Computed values

compound; system; method; remark; result
amorphous HfO2 surface with an OH density of 6.7 nm⁻²; "reaction C6H6O3P* + H* → C6H6 + HO3P* at a full inhibitor layer of phenylphosphonic acid (bound by PhPO3H2 + OH* → PC6H5O3* + H* + H2O; 3.3 per nm²), supercell area of 1.19 nm²"; transition-state theory on HSE06-D3(BJ)//r2SCAN+rVV10; "r2SCAN+rVV10 missed its lab check on layers' densities and losses; one patch of a glass that a learned potential made"; "Arrhenius activation energy of the forward reaction (250 °C) 2.76 eV; log10 of the rate constant of the forward reaction in s⁻¹ (250 °C) -13.4"
clean W(110) surface; "reaction C7H18NO2Si* → C3H8N* + C4H10O2Si* at a full inhibitor layer of (3-aminopropyl)triethoxysilane (bound by APTES → SiC7H18NO2* + C2H5O*; 1.3 per nm²), supercell area of 1.48 nm²"; transition-state theory on optB88-vdW//r2SCAN+rVV10; "r2SCAN+rVV10 missed its lab check on layers' densities and losses; with estimated vibrations"; "Arrhenius activation energy of the forward reaction (250 °C) 0.78 eV; log10 of the rate constant of the forward reaction in s⁻¹ (250 °C) 5.7; log10 of the forward rate per site in s⁻¹, ignoring the reverse reaction (250 °C) 5.7"